Calculated properties

crystal	symmetry	case	functional	surface energy [J/m²]
YIrGe(010) surface	Pnma	4.3 Å thick film	DFT (PBEsol)	1.57